First-principles data

tetragonal Co<sub>2</sub>Ni<sub>3</sub> (space group I4/mmm), in the Rh<sub>2</sub>Ni<sub>3</sub> lattice
functional: vdW-DF-cx
electronic density of states near the Fermi level (within about 0.2 eV): 1.375 states/eV per atom
spin polarization near the Fermi level: -77.46 %
largest atomic spin magnetic moment: 1.744 μ_B

hexagonal close-packed aluminum
functional: DFT (PBEsol)
electronic density of states near the Fermi level (within about 0.2 eV): 0.424 states/eV per atom
mean Fermi speed: 14.62 10⁵ m/s